Simulation summary

crystal, space group, theory, remark, result
SrIr₂In₉, P6/mmm, PBEsol, -, energy of formation -0.2 eV/atom
TiAuTl₂, P4/mmm, MACE-MPA-0 (machine-learned potential), without LO-TO splitting, top optical phonon 154 cm-1